Relaxed structures from a DFT study of the ligand transfer F* + BCl3 → Cl* + BFCl2, which hands Cl to the added Zr atom (originally bonded to 6 F) on β-ZrF4(100) with one added ZrF4 unit

They can include metastable forms and reference structures, such as a clean host or a free molecule. Learned potentials proposed many of the starting structures, and made any amorphous part.

A slab (BCl3F132Zr33), relaxed in r2SCAN+rVV10 with the first 54 atoms held:
169
Lattice="12.5928 0 0 3.1541 12.1914 0 0 0 30" pbc="T T F"
F 8.293 0.229 6.013
F 3.203 1.425 6
F 3.574 6.325 6.014
F 11.076 7.521 6
F 10.513 4.226 6.604
F 6.764 6.041 6.618
F 5.794 10.322 6.604
F 14.638 12.137 6.617
F 1.495 4.386 6.896
F 9.369 10.482 6.896
F 5.878 0.895 7.079
F 13.751 6.991 7.079
F 4.005 3.724 7.285
F 11.879 9.819 7.285
Zr 4.113 1.719 7.613
Zr 2.83 5.574 7.57
Zr 11.987 7.815 7.613
Zr 10.704 11.67 7.57
F 10.845 2.102 8.087
F 6.126 8.197 8.088
F 8.74 5.354 8.188
F 4.021 11.45 8.188
F 11.486 5.972 8.32
F 6.767 12.068 8.32
F 4.787 5.819 8.4
F 12.66 11.915 8.4
Zr 11.532 0.152 8.48
Zr 10.416 4.125 8.471
Zr 6.812 6.248 8.48
Zr 5.697 10.221 8.471
F 7.436 0.999 9.049
F 2.662 2.151 9
F 2.717 7.094 9.049
F 10.536 8.247 9.001
F 0.376 1.393 9.327
F 5.309 2.244 9.284
F 8.855 3.015 9.265
F 12.305 3.808 9.312
F 6.688 4.335 9.289
F 8.249 7.488 9.327
F 13.182 8.34 9.285
F 4.135 9.111 9.265
F 7.586 9.904 9.312
F 14.561 10.431 9.289
F 2.225 4.56 9.396
F 10.1 10.656 9.396
F 10.72 0.757 10.428
Zr 7.088 2.545 10.386
Zr 1.327 2.974 10.4
F 10.132 5.055 10.414
F 6.001 6.853 10.428
Zr 2.369 8.641 10.386
Zr 9.201 9.069 10.4
F 5.413 11.15 10.414
F 14.061 7.057 11.431
F 11.02 9.429 11.413
F 6.192 0.978 11.454
F 1.842 1.195 11.455
F 8.639 1.626 11.485
F 3.096 3.362 11.494
F 5.618 3.497 11.549
F 8.035 4.032 11.465
F 9.709 7.3 11.451
F 3.924 7.739 11.509
F 3.321 10.14 11.474
F 8.672 10.731 11.541
F 12.289 2.457 11.564
F 13.409 4.638 11.556
F 7.55 8.555 11.556
F 13.517 9.579 11.571
F 12.23 0.098 12.349
Zr 9.381 5.385 12.332
F 7.488 6.173 12.315
Zr 10.61 1.467 12.365
F 10.3 3.484 12.365
Zr 5.89 7.559 12.371
F 5.583 9.596 12.418
Zr 4.672 11.488 12.351
F 5.086 5.702 12.81
F 11.389 5.682 12.774
F 6.679 11.81 12.768
F 13.006 11.781 12.775
F 10.597 11.338 12.971
Zr 12.149 9.925 13.118
F 4.63 1.794 13.193
Zr 4.303 3.808 13.175
F 2.684 5.182 13.209
Zr 13.393 5.992 13.176
F 12.445 7.893 13.186
Zr 8.696 12.091 13.172
F 2.216 7.448 13.843
F 9.36 6.732 13.939
F 10.435 9.034 13.861
F 1.499 0.613 13.991
F 9.29 1.799 13.968
F 2.625 2.8 13.984
F 6.268 3.626 14.04
F 13.056 4.026 14.036
F 8.66 4.332 14.013
F 4.633 7.948 14.043
F 7.131 7.902 14.043
F 8.354 10.205 14.038
F 6.914 1.214 14.065
F 11.799 1.847 14.082
F 3.872 10.407 14.067
F 13.98 9.764 14.152
Zr 0.976 2.309 15.134
Zr 7.852 2.754 15.148
F 4.19 4.46 15.123
F 12.858 6.26 15.113
Zr 8.887 8.399 15.096
Zr 3.051 8.8 15.112
F 11.864 10.859 15.067
F 4.89 0.22 15.152
F 10.732 7.641 15.848
F 9.628 3.15 16.125
F 3.531 6.934 16.089
F 0.192 0.69 16.232
F 8.282 0.938 16.248
F 2.648 1.428 16.227
F 1.921 3.82 16.23
F 14.03 8.202 16.227
F 7.316 9.185 16.212
F 6.118 2.293 16.295
F 9.714 9.959 16.265
F 7.476 4.369 16.424
F 8.347 6.908 16.421
F 15.055 10.416 16.432
F 12.171 3.083 16.494
F 4.648 9.182 16.46
Zr 3.354 5.115 17.05
Zr 11.19 11.192 16.995
Zr 4.542 1.192 17.057
F 5.423 5.506 17.145
Zr 12.378 7.24 17.139
F 12.155 9.407 17.083
F 6.844 11.487 17.242
F 11.458 5.428 17.31
F 4.063 3.179 17.447
F 14.073 5.933 17.354
F 6.298 0.005 17.454
F 13.082 11.769 17.654
Zr 6.076 9.704 17.889
Zr 15.165 11.817 17.903
Zr 10.716 3.482 17.987
Zr 7.321 5.803 17.965
F 6.292 7.63 17.998
F 4.515 11.254 18.018
F 9.174 4.887 18.232
F 10.558 7.777 18.3
F 11.768 1.526 18.467
F 9.331 2.31 18.604
F 7.974 9.67 18.72
F 10.643 10.368 18.823
F 4.428 1.111 18.927
F 3.494 5.348 18.905
F 13.024 7.657 18.86
F 8.395 7.081 19.287
F 6.699 4.829 19.438
F 14.925 10.942 19.542
F 11.59 3.985 19.579
F 5.359 9.421 19.599
Zr 9.58 8.743 19.799
F 10.906 8.219 21.004
F 9.361 10.587 20.961
Cl 6.951 11.523 21.622
Cl 7.859 8.566 21.702
B 8.351 10.498 22.024
Cl 9.094 10.663 23.621

A slab (BCl3F132Zr33), relaxed in r2SCAN+rVV10 with the first 54 atoms held:
169
Lattice="12.5928 0 0 3.1541 12.1914 0 0 0 30" pbc="T T F"
F 8.293 0.229 6.013
F 3.203 1.425 6
F 3.574 6.325 6.014
F 11.076 7.521 6
F 10.513 4.226 6.604
F 6.764 6.041 6.618
F 5.794 10.322 6.604
F 14.638 12.137 6.617
F 1.495 4.386 6.896
F 9.369 10.482 6.896
F 5.878 0.895 7.079
F 13.751 6.991 7.079
F 4.005 3.724 7.285
F 11.879 9.819 7.285
Zr 4.113 1.719 7.613
Zr 2.83 5.574 7.57
Zr 11.987 7.815 7.613
Zr 10.704 11.67 7.57
F 10.845 2.102 8.087
F 6.126 8.197 8.088
F 8.74 5.354 8.188
F 4.021 11.45 8.188
F 11.486 5.972 8.32
F 6.767 12.068 8.32
F 4.787 5.819 8.4
F 12.66 11.915 8.4
Zr 11.532 0.152 8.48
Zr 10.416 4.125 8.471
Zr 6.812 6.248 8.48
Zr 5.697 10.221 8.471
F 7.436 0.999 9.049
F 2.662 2.151 9
F 2.717 7.094 9.049
F 10.536 8.247 9.001
F 0.376 1.393 9.327
F 5.309 2.244 9.284
F 8.855 3.015 9.265
F 12.305 3.808 9.312
F 6.688 4.335 9.289
F 8.249 7.488 9.327
F 13.182 8.34 9.285
F 4.135 9.111 9.265
F 7.586 9.904 9.312
F 14.561 10.431 9.289
F 2.225 4.56 9.396
F 10.1 10.656 9.396
F 10.72 0.757 10.428
Zr 7.088 2.545 10.386
Zr 1.327 2.974 10.4
F 10.132 5.055 10.414
F 6.001 6.853 10.428
Zr 2.369 8.641 10.386
Zr 9.201 9.069 10.4
F 5.413 11.15 10.414
F 14.062 7.056 11.432
F 11.014 9.438 11.422
F 6.193 0.979 11.457
F 1.841 1.194 11.456
F 8.64 1.626 11.483
F 3.099 3.359 11.489
F 8.037 4.029 11.466
F 9.711 7.303 11.454
F 3.924 7.738 11.509
F 3.32 10.137 11.48
F 8.677 10.739 11.536
F 12.29 2.455 11.566
F 5.618 3.494 11.55
F 13.411 4.633 11.56
F 7.551 8.558 11.555
F 13.511 9.583 11.559
Zr 9.383 5.386 12.331
F 7.492 6.173 12.305
F 12.228 0.095 12.353
Zr 10.61 1.468 12.365
F 10.304 3.486 12.367
Zr 5.89 7.558 12.37
F 5.583 9.594 12.417
Zr 4.671 11.486 12.352
F 5.086 5.702 12.81
F 11.391 5.686 12.765
F 6.678 11.81 12.771
F 12.999 11.785 12.771
F 10.595 11.332 13.006
Zr 12.156 9.925 13.122
F 4.625 1.793 13.201
Zr 4.301 3.807 13.172
F 2.683 5.179 13.206
Zr 13.392 5.992 13.18
F 12.454 7.896 13.179
Zr 8.696 12.091 13.172
F 2.218 7.438 13.846
F 9.369 6.729 13.95
F 10.452 9.021 13.876
F 1.498 0.612 13.991
F 9.29 1.803 13.964
F 2.616 2.802 13.977
F 6.264 3.638 14.04
F 8.658 4.336 14.009
F 4.634 7.947 14.048
F 7.134 7.882 14.034
F 8.351 10.191 14.01
F 6.911 1.231 14.053
F 11.8 1.838 14.089
F 13.054 4.029 14.05
F 14.009 9.772 14.115
F 3.891 10.408 14.077
Zr 0.976 2.303 15.137
Zr 7.85 2.761 15.143
F 4.18 4.454 15.123
F 12.824 6.271 15.106
Zr 8.884 8.403 15.089
Zr 3.048 8.801 15.111
F 11.902 10.83 15.086
F 4.908 0.209 15.159
F 10.695 7.664 15.912
F 9.627 3.149 16.117
F 3.51 6.938 16.094
F 7.275 9.2 16.149
F 8.278 0.931 16.23
F 2.674 1.419 16.21
F 1.927 3.792 16.245
F 13.988 8.223 16.182
F 9.695 10.005 16.224
F 0.231 0.677 16.258
F 6.115 2.309 16.288
F 7.487 4.378 16.425
F 8.311 6.94 16.435
F 15.035 10.42 16.423
F 12.166 3.059 16.495
F 4.626 9.175 16.484
Zr 3.357 5.111 17.045
Zr 11.176 11.196 16.997
Zr 4.549 1.2 17.059
F 5.423 5.506 17.124
F 12.103 9.407 17.15
Zr 12.39 7.229 17.159
F 6.858 11.482 17.247
F 11.484 5.398 17.297
F 14.07 5.909 17.322
F 6.3 0.045 17.459
F 4.07 3.18 17.467
F 13.071 11.762 17.663
Zr 6.114 9.696 17.865
Zr 15.158 11.803 17.905
Zr 10.704 3.488 17.982
Zr 7.309 5.809 17.971
F 6.221 7.633 18.005
F 4.5 11.185 18.044
F 9.181 4.929 18.228
F 10.687 7.643 18.416
F 11.728 1.508 18.457
F 8.123 9.56 18.528
F 9.294 2.343 18.595
F 13.2 7.715 18.792
F 10.532 10.416 18.828
F 4.395 1.091 18.931
F 3.499 5.372 18.898
F 8.3 7.118 19.3
F 6.685 4.774 19.402
F 11.592 3.951 19.576
F 14.912 10.952 19.557
F 5.722 9.604 19.697
Zr 9.573 8.732 19.801
F 10.094 7.058 21.104
Cl 11.641 9.189 21.199
F 8.498 9.38 21.194
Cl 12.565 6.272 21.759
B 11.195 7.351 22.029
Cl 10.595 7.609 23.671

A slab (BCl3F132Zr33), relaxed in r2SCAN+rVV10 with the first 54 atoms held:
169
Lattice="12.5928 0 0 3.1541 12.1914 0 0 0 30" pbc="T T F"
F 8.293 0.229 6.013
F 3.203 1.425 6
F 3.574 6.325 6.014
F 11.076 7.521 6
F 10.513 4.226 6.604
F 6.764 6.041 6.618
F 5.794 10.322 6.604
F 14.638 12.137 6.617
F 1.495 4.386 6.896
F 9.369 10.482 6.896
F 5.878 0.895 7.079
F 13.751 6.991 7.079
F 4.005 3.724 7.285
F 11.879 9.819 7.285
Zr 4.113 1.719 7.613
Zr 2.83 5.574 7.57
Zr 11.987 7.815 7.613
Zr 10.704 11.67 7.57
F 10.845 2.102 8.087
F 6.126 8.197 8.088
F 8.74 5.354 8.188
F 4.021 11.45 8.188
F 11.486 5.972 8.32
F 6.767 12.068 8.32
F 4.787 5.819 8.4
F 12.66 11.915 8.4
Zr 11.532 0.152 8.48
Zr 10.416 4.125 8.471
Zr 6.812 6.248 8.48
Zr 5.697 10.221 8.471
F 7.436 0.999 9.049
F 2.662 2.151 9
F 2.717 7.094 9.049
F 10.536 8.247 9.001
F 0.376 1.393 9.327
F 5.309 2.244 9.284
F 8.855 3.015 9.265
F 12.305 3.808 9.312
F 6.688 4.335 9.289
F 8.249 7.488 9.327
F 13.182 8.34 9.285
F 4.135 9.111 9.265
F 7.586 9.904 9.312
F 14.561 10.431 9.289
F 2.225 4.56 9.396
F 10.1 10.656 9.396
F 10.72 0.757 10.428
Zr 7.088 2.545 10.386
Zr 1.327 2.974 10.4
F 10.132 5.055 10.414
F 6.001 6.853 10.428
Zr 2.369 8.641 10.386
Zr 9.201 9.069 10.4
F 5.413 11.15 10.414
F 14.091 7.043 11.43
F 9.707 7.292 11.436
F 6.194 0.98 11.467
F 1.839 1.192 11.458
F 8.639 1.632 11.482
F 3.103 3.354 11.48
F 5.611 3.488 11.541
F 8.028 4.041 11.467
F 3.93 7.747 11.51
F 10.981 9.423 11.468
F 13.506 9.59 11.548
F 3.315 10.145 11.478
F 8.664 10.749 11.525
F 12.287 2.455 11.561
F 13.414 4.625 11.579
F 7.554 8.558 11.554
Zr 9.385 5.39 12.331
F 7.493 6.183 12.34
F 12.222 0.097 12.37
Zr 10.61 1.47 12.361
F 10.295 3.485 12.36
Zr 5.892 7.56 12.372
F 5.58 9.595 12.409
Zr 4.669 11.487 12.353
F 12.987 11.787 12.745
F 5.084 5.699 12.799
F 11.394 5.674 12.76
F 6.675 11.798 12.791
F 10.581 11.29 13.026
F 12.466 7.891 13.096
Zr 12.172 9.926 13.137
F 4.624 1.788 13.225
Zr 4.299 3.804 13.162
F 2.685 5.184 13.203
Zr 13.389 6.003 13.189
Zr 8.696 12.078 13.174
F 9.407 6.777 13.919
F 2.208 7.427 13.878
F 1.489 0.614 13.993
F 6.923 1.209 14.042
F 9.3 1.799 13.963
F 2.589 2.808 13.951
F 6.28 3.638 14.011
F 8.669 4.358 14.022
F 4.628 7.94 14.041
F 7.113 7.936 14.045
F 8.39 10.135 13.988
F 11.81 1.882 14.076
F 13.061 4.092 14.112
F 10.583 8.994 14.059
F 14.017 9.759 14.12
F 3.898 10.406 14.076
Zr 0.975 2.31 15.14
Zr 7.849 2.758 15.131
F 4.181 4.435 15.11
F 12.719 6.377 15.104
Zr 8.876 8.384 15.118
Zr 3.073 8.801 15.124
F 11.96 10.925 15.069
F 4.905 0.152 15.153
F 9.636 3.162 16.105
F 3.53 6.947 16.098
F 0.207 0.694 16.245
F 8.277 0.972 16.249
F 2.674 1.398 16.193
F 6.064 2.27 16.208
F 8.115 6.784 16.217
F 10.506 7.605 16.16
F 14.028 8.228 16.2
F 9.7 10.064 16.188
F 1.951 3.763 16.261
F 7.394 9.148 16.344
F 15.074 10.422 16.424
F 12.173 3.09 16.506
F 7.44 4.277 16.464
F 4.682 9.19 16.479
Zr 3.374 5.104 17.033
F 12.093 9.385 17.039
Zr 11.182 11.218 16.963
Zr 4.54 1.177 17.05
F 5.417 5.547 17.058
Zr 12.422 7.253 17.182
F 6.865 11.447 17.248
F 14.073 5.898 17.261
F 11.504 5.443 17.397
F 6.307 0.068 17.467
F 4.094 3.175 17.463
F 13.085 11.743 17.649
Zr 7.3 5.803 17.926
Zr 15.162 11.813 17.907
Zr 10.701 3.485 17.988
Zr 6.085 9.697 17.95
F 4.514 11.229 18.03
F 6.192 7.643 18.089
F 9.157 4.878 18.196
F 11.762 1.516 18.468
F 9.322 2.294 18.58
F 10.876 7.746 18.662
F 10.564 10.4 18.743
F 13.345 7.754 18.753
F 4.355 1.077 18.923
F 3.499 5.376 18.883
F 8.024 9.723 18.874
F 8.437 7.154 18.975
F 6.608 4.786 19.341
F 11.545 3.945 19.61
F 14.937 10.945 19.551
F 5.506 9.596 19.732
Zr 9.609 8.773 19.847
F 10.136 7.021 21.064
F 10.595 9.65 21.176
Cl 7.891 8.367 21.66
Cl 8.347 5.286 21.994
B 9.23 6.807 22.176
Cl 9.957 7.226 23.723

A slab (ClF131Zr33), relaxed in r2SCAN+rVV10 with the first 54 atoms held:
165
Lattice="12.5928 0 0 3.1541 12.1914 0 0 0 30" pbc="T T F"
F 8.293 0.229 6.013
F 3.203 1.425 6
F 3.574 6.325 6.014
F 11.076 7.521 6
F 10.513 4.226 6.604
F 6.764 6.041 6.618
F 5.794 10.322 6.604
F 14.638 12.137 6.618
F 1.495 4.386 6.896
F 9.369 10.482 6.896
F 5.878 0.895 7.079
F 13.751 6.991 7.079
F 4.005 3.724 7.285
F 11.879 9.819 7.285
Zr 4.113 1.719 7.613
Zr 2.83 5.574 7.57
Zr 11.987 7.815 7.613
Zr 10.704 11.67 7.57
F 10.845 2.102 8.087
F 6.126 8.197 8.088
F 8.74 5.354 8.188
F 4.021 11.45 8.188
F 11.486 5.972 8.32
F 6.767 12.068 8.32
F 4.787 5.819 8.4
F 12.66 11.915 8.4
Zr 11.532 0.152 8.48
Zr 10.416 4.125 8.471
Zr 6.812 6.248 8.48
Zr 5.697 10.221 8.471
F 7.436 0.999 9.049
F 2.662 2.151 9
F 2.717 7.094 9.049
F 10.536 8.247 9.001
F 0.376 1.393 9.327
F 5.309 2.244 9.284
F 8.855 3.015 9.265
F 12.305 3.808 9.312
F 6.688 4.335 9.289
F 8.249 7.488 9.327
F 13.182 8.34 9.285
F 4.135 9.111 9.265
F 7.586 9.904 9.312
F 14.561 10.431 9.289
F 2.225 4.56 9.396
F 10.1 10.656 9.396
F 10.72 0.757 10.428
Zr 7.088 2.545 10.386
Zr 1.327 2.974 10.4
F 10.132 5.055 10.414
F 6.001 6.853 10.428
Zr 2.369 8.641 10.386
Zr 9.201 9.069 10.4
F 5.413 11.15 10.414
F 14.053 7.056 11.427
F 11.031 9.438 11.398
F 6.188 0.98 11.453
F 1.844 1.196 11.456
F 8.639 1.622 11.486
F 3.099 3.365 11.492
F 8.04 4.024 11.467
F 9.712 7.304 11.457
F 3.922 7.736 11.509
F 7.547 8.557 11.549
F 3.323 10.138 11.475
F 8.677 10.73 11.545
F 12.289 2.455 11.566
F 5.621 3.498 11.556
F 13.41 4.636 11.556
F 13.52 9.577 11.576
F 12.231 0.097 12.347
Zr 9.381 5.384 12.332
F 7.49 6.168 12.294
Zr 10.609 1.465 12.367
F 10.303 3.482 12.368
Zr 5.889 7.559 12.368
F 5.584 9.597 12.42
Zr 4.673 11.487 12.351
F 5.089 5.703 12.819
F 11.389 5.684 12.774
F 6.681 11.815 12.767
F 13.008 11.78 12.783
F 10.601 11.35 12.972
Zr 12.143 9.924 13.116
F 4.628 1.796 13.199
Zr 4.302 3.81 13.177
F 2.685 5.185 13.212
Zr 13.393 5.993 13.172
F 12.437 7.893 13.196
Zr 8.699 12.096 13.173
F 2.216 7.458 13.826
F 10.397 9.037 13.804
F 1.5 0.611 13.992
F 9.292 1.799 13.974
F 2.617 2.803 13.973
F 13.052 4.022 14.034
F 8.657 4.324 14.011
F 9.35 6.714 13.95
F 7.143 7.883 14.018
F 4.637 7.953 14.047
F 8.347 10.221 14.039
F 6.916 1.23 14.061
F 11.8 1.835 14.088
F 6.263 3.632 14.056
F 3.871 10.407 14.07
F 13.973 9.766 14.151
Zr 0.978 2.31 15.132
F 4.18 4.442 15.131
F 12.883 6.251 15.11
Zr 8.888 8.403 15.082
Zr 3.043 8.799 15.109
F 11.846 10.832 15.076
F 4.915 0.235 15.164
Zr 7.852 2.756 15.152
F 10.772 7.669 15.769
F 9.624 3.139 16.134
F 3.514 6.914 16.066
F 7.249 9.184 16.111
F 8.276 0.919 16.246
F 2.674 1.435 16.212
F 1.919 3.813 16.239
F 14.024 8.205 16.229
F 0.227 0.688 16.25
F 6.135 2.302 16.325
F 9.705 9.958 16.262
F 7.498 4.393 16.426
F 15.035 10.43 16.419
F 12.166 3.07 16.489
F 8.363 6.957 16.465
F 4.611 9.155 16.486
Zr 11.183 11.182 17.01
Zr 4.549 1.197 17.065
Zr 3.352 5.114 17.052
F 5.429 5.498 17.135
Zr 12.361 7.23 17.125
F 12.151 9.412 17.111
F 11.446 5.408 17.246
F 6.849 11.486 17.216
F 14.07 5.927 17.364
F 6.3 0.001 17.486
F 4.065 3.178 17.471
F 13.075 11.766 17.669
Zr 6.112 9.697 17.847
Zr 15.166 11.816 17.896
Zr 10.714 3.499 17.984
Zr 7.317 5.813 17.978
F 6.25 7.622 18.003
F 4.506 11.207 18.019
F 9.185 4.939 18.248
F 10.538 7.728 18.185
F 11.737 1.524 18.456
F 8.073 9.544 18.475
F 9.312 2.362 18.628
F 4.386 1.076 18.935
F 3.51 5.373 18.905
F 12.987 7.641 18.857
F 10.649 10.36 18.88
F 6.691 4.783 19.41
F 8.305 7.102 19.408
F 11.633 4.006 19.548
F 14.937 10.974 19.555
F 5.65 9.57 19.663
Zr 9.59 8.706 19.766
F 10.79 7.827 20.906
Cl 8.582 9.972 21.466

A slab (BCl3F132Zr33), relaxed in r2SCAN+rVV10 with the first 54 atoms held:
169
Lattice="12.5928 0 0 3.1541 12.1914 0 0 0 30" pbc="T T F"
F 8.293 0.229 6.013
F 3.203 1.425 6
F 3.574 6.325 6.014
F 11.076 7.521 6
F 10.513 4.226 6.604
F 6.764 6.041 6.618
F 5.794 10.322 6.604
F 14.638 12.137 6.618
F 1.495 4.386 6.896
F 9.369 10.482 6.896
F 5.878 0.895 7.079
F 13.751 6.991 7.079
F 4.005 3.724 7.285
F 11.879 9.819 7.285
Zr 4.113 1.719 7.613
Zr 2.83 5.574 7.57
Zr 11.987 7.815 7.613
Zr 10.704 11.67 7.57
F 10.845 2.102 8.087
F 6.126 8.197 8.088
F 8.74 5.354 8.188
F 4.021 11.45 8.188
F 11.486 5.972 8.32
F 6.767 12.068 8.32
F 4.787 5.819 8.4
F 12.66 11.915 8.4
Zr 11.532 0.152 8.48
Zr 10.416 4.125 8.471
Zr 6.812 6.248 8.48
Zr 5.697 10.221 8.471
F 7.436 0.999 9.049
F 2.662 2.151 9
F 2.717 7.094 9.049
F 10.536 8.247 9.001
F 0.376 1.393 9.327
F 5.309 2.244 9.284
F 8.855 3.015 9.265
F 12.305 3.808 9.312
F 6.688 4.335 9.289
F 8.249 7.488 9.327
F 13.182 8.34 9.285
F 4.135 9.111 9.265
F 7.586 9.904 9.312
F 14.561 10.431 9.289
F 2.225 4.56 9.396
F 10.1 10.656 9.396
F 10.72 0.757 10.428
Zr 7.088 2.545 10.386
Zr 1.327 2.974 10.4
F 10.132 5.055 10.414
F 6.001 6.853 10.428
Zr 2.369 8.641 10.386
Zr 9.201 9.069 10.4
F 5.413 11.15 10.414
F 14.056 7.057 11.43
F 11.029 9.438 11.401
F 6.191 0.98 11.453
F 1.842 1.195 11.457
F 8.641 1.622 11.488
F 3.096 3.363 11.499
F 8.039 4.023 11.466
F 9.712 7.303 11.457
F 3.922 7.736 11.508
F 7.548 8.558 11.549
F 3.323 10.138 11.474
F 8.678 10.733 11.543
F 12.288 2.457 11.566
F 5.62 3.498 11.558
F 13.409 4.639 11.553
F 13.518 9.578 11.574
F 12.232 0.097 12.345
Zr 9.38 5.384 12.331
F 7.489 6.167 12.294
Zr 10.609 1.465 12.367
F 10.301 3.483 12.372
Zr 5.888 7.559 12.367
F 5.584 9.596 12.42
Zr 4.672 11.486 12.351
F 5.089 5.701 12.815
F 11.389 5.682 12.777
F 6.681 11.814 12.767
F 13.008 11.781 12.785
F 10.602 11.349 12.977
Zr 12.146 9.923 13.119
F 4.631 1.797 13.195
Zr 4.304 3.811 13.182
F 2.685 5.18 13.213
Zr 13.394 5.991 13.171
F 12.441 7.891 13.196
Zr 8.7 12.096 13.171
F 2.219 7.447 13.838
F 10.403 9.035 13.812
F 9.348 6.714 13.949
F 1.501 0.61 13.992
F 9.291 1.803 13.978
F 2.632 2.8 13.995
F 13.059 4.012 14.029
F 8.65 4.325 14.012
F 4.636 7.944 14.044
F 7.142 7.884 14.018
F 8.349 10.22 14.033
F 6.916 1.231 14.066
F 11.8 1.829 14.089
F 6.258 3.632 14.062
F 13.978 9.763 14.147
F 3.867 10.404 14.067
Zr 0.978 2.303 15.133
F 4.188 4.467 15.139
F 12.871 6.241 15.107
Zr 8.884 8.402 15.083
Zr 3.049 8.795 15.117
F 11.856 10.837 15.077
F 4.911 0.235 15.162
Zr 7.85 2.761 15.156
F 10.763 7.66 15.771
F 9.615 3.15 16.141
F 3.525 6.921 16.091
F 7.254 9.196 16.106
F 2.663 1.427 16.222
F 1.916 3.814 16.24
F 14.014 8.201 16.213
F 0.223 0.677 16.252
F 8.282 0.919 16.253
F 6.14 2.295 16.329
F 9.71 9.963 16.251
F 7.474 4.409 16.428
F 15.03 10.414 16.432
F 12.164 3.063 16.482
F 8.351 6.954 16.466
F 4.638 9.173 16.452
Zr 11.183 11.182 17.008
Zr 4.547 1.191 17.064
Zr 3.338 5.109 17.058
Zr 12.356 7.23 17.113
F 12.144 9.408 17.107
F 11.469 5.399 17.249
F 5.401 5.507 17.239
F 6.844 11.479 17.209
F 4.069 3.17 17.45
F 14.07 5.938 17.351
F 9.452 12.188 17.486
F 13.074 11.755 17.682
Zr 6.12 9.695 17.851
Zr 15.163 11.809 17.901
Zr 10.722 3.497 17.984
Zr 7.329 5.807 18.001
F 6.284 7.641 18.016
F 4.491 11.178 18.023
F 9.211 4.955 18.225
F 10.537 7.714 18.184
F 11.733 1.523 18.445
F 8.111 9.523 18.44
F 9.312 2.375 18.636
F 12.991 7.644 18.843
F 4.38 1.072 18.933
F 3.395 5.256 18.939
F 10.654 10.361 18.884
F 3.71 8.146 19.034
F 6.788 4.672 19.39
F 8.319 7.084 19.431
F 11.641 3.994 19.553
F 14.943 11.026 19.593
F 5.827 9.772 19.711
Zr 9.599 8.707 19.76
B 3.733 7.791 20.324
Cl 5.138 6.975 20.944
F 10.835 7.857 20.89
Cl 2.378 8.167 21.32
Cl 8.567 9.924 21.481
